Computed values

Within transition-state theory on optB88-vdW//r2SCAN+rVV10, the reaction HfI4 → HfI3* + I* on bare tungsten(110) (1.13 nm² cell, gas at 10 Pa) (remark: r2SCAN+rVV10 missed its lab check on sticking probabilities) is found to have an Arrhenius activation energy E<sub>a</sub> with the adsorbed state as initial state, T = 250 °C of 0.17 eV, a log10 k<sub>fwd</sub> (k<sub>fwd</sub> in s⁻¹, adsorbed reactant) at 250 °C of 10.6 and a log10 of the forward turnover frequency in s⁻¹ at 250 °C, neglecting the reverse reaction of 3.9. Within r2SCAN+rVV10, CH<sub>4</sub> adsorbed on the bare (0001) facet of Ti (coverage 0.84 per nm², intact) (remark: this method missed its lab check; the slab's magnetism is unchecked; the slab's magnetism is probably much exaggerated) is found to have an E<sub>ads</sub> (negative for stable adsorption) of -0.13 eV.